- HfNiSi [Pnma]: r2SCAN meta-GGA partial DOS of Hf 5d states at E_F per eV and Hf atom 0.16, partial DOS of Ni 3d states at E_F per eV and Ni atom 0.14, partial DOS of Si 3p states at E_F per eV and Si atom 0.045
- Au3Al2 [Pnma]: r2SCAN meta-GGA partial DOS of Au 5d states at E_F per eV and Au atom 0.052, partial DOS of Al 3p states at E_F per eV and Al atom 0.26